Calculated properties

crystal & symmetry & method & result \\
\hline
CsTlCl2 & R-3m & r²SCAN+rVV10 shifted to the HSE06 gap & onset of direct absorption at 1 per μm 4.82 eV; calculated onset above band gap 0.40 eV; onset of direct absorption at 10 per μm 5.26 eV; direct absorption at 589 nm 0.00 per μm; efficiency of an ideal solar cell 0.5 μm thick by direct absorption 0.0 % \\
CrMo₂W & P4/mmm, no. 123 & DFT (r2SCAN) & field gradient Vzz (W) 2.57 ×10²¹ V/m²; field gradient's asymmetry (W) 0.00; field gradient Vzz (Mo) 0.30 ×10²¹ V/m²; field gradient's asymmetry (Mo) 0.00; quadrupole coupling size (Mo) 0.159 MHz; highest NQR line (Mo) 0.048 MHz \\